compound	space group	method	atomic volume [Å3/atom]
SnSiTe3	C2/m	GGA-PBEsol	32.6